Q: What does r2SCAN ΔSCF give for the Al_Si-Bi_Si associate in diamond cubic Si (space group Fd-3m, #227) (charge 0, atom: Bi with 3 Si at 2.61 Å and 1 Al at 2.66 Å, part of the defect) (remark: such values missed their lab check, which had only other elements; one k-point can split like atoms by about 0.3 eV; the frozen core may make Bi's shifts too large)?
A: The Bi 4f core-level binding energy shift relative to substitutional Bi on the Si site in charge state +1 is -0.61 eV, the initial-state contribution to the Bi 4f core-level shift relative to substitutional Bi on the Si site in charge state +1 is -0.62 eV and the Bi 4f XPS shift due to final-state effects (referenced to bismuth substituting for silicon in the +1 charge state) is 0.01 eV.